First-principles data

Formula, Symmetry, Functional, Result
monoclinic Cs3CuAu2Sb2, No. 12, r2SCAN+rVV10, crystal density 6.52 g/cm3; formation energy with respect to competing phases 41 meV/atom; crystal binding energy relative to isolated atoms 2.93 eV/atom
monoclinic FeClF, No. 4, r2SCAN+U, crystal density 3.75 g/cm3
Pb2(HF2)(PF6)F2, P-1, r2SCAN+rVV10, formation energy from the elements -2.63 eV/atom
MgSnO2(OH)2, P1, r2SCAN+rVV10, theoretical VBM–CBM gap 3.79 eV